[AM05] B2 W0.5Mo0.5 (Pm-3m): calculated band gap = 0.0 eV
[PBE] ordered W0.75Mo0.25O3 (P4), biaxially strained by -1.5% in the (001) plane (remark: without LO-TO splitting): highest zone-center phonon = 1033 cm⁻¹
[PBE+SOC] ZrS2, two-dimensional structure: ionization energy = 6.3 eV
[PBEsol] KLaRu2O6 (Amm2), biaxially strained by +1.5% in the (001) plane: lowest optical phonon at the zone centre (negative if imaginary) = 105.5 cm⁻¹
[PBEsol] ordered Si0.5Ge0.25Sn0.25 (R3m), +1% uniaxial deformation along [0001]: volume = 24 Å³ per atom
[GFN1-xTB (tight binding)] 6H-SiC: longitudinal speed of sound in a polycrystal = 11.43 km/s, transverse speed of sound in a polycrystal = 6.783 km/s, elastic Debye temperature = 996.9 K; vs observed: longitudinal speed of sound 13300 m/s, or 13.3 km/s (6H, 300 K, ultrasonic resonance), Debye temperature 1200 K (6H, 300 K); SiC (phase not stated): transverse speed of sound 7.5 km/s (ceramic, 298 K, hot-pressed)
[HSE06@PBE] cubic LaAlO3 (Pm-3m), biaxially strained by -0.75% in the (001) plane: calculated smallest direct gap = 5.240 eV; vs observed: unstrained LaAlO3 (perovskite, R-3c): band gap 5.6 eV
[PBE] cubic double perovskite Sr2GaSbO6: hole mass (harmonic mean over directions) = 1.000 m_e